Simulation summary

| crystal | space group | case | theory | cell volume per atom [Å^3/atom] |
|---|---|---|---|---|
| IrNiCu | I4mm | 10 GPa | LDA | 11.3 |
| Zr2VMoGa2 | P-4m2 | - | GGA-PBEsol | 17.0 |